First-principles data

Formula & Space group & Case & Theory & VBM depth below vacuum [eV] \\
\hline
AgRbF$_2$(11$\bar{2}$0) surface & No. 166 & 12.3 Å slab & PBEsol+D3 & 4.95 \\
TiHfS$_2$Se$_2$ & No. 6 & 2D form, 1L & rev-vdW-DF2 & 5.66 \\
Al$_4$GaPAs$_4$(010) surface & No. 8 & 8.0 Å slab & DFT (LDA) & 5.56 \\
H2Cd2O3 & P-3m1 & sheet, 1 layer & HSE06+D3 & 4.64 \\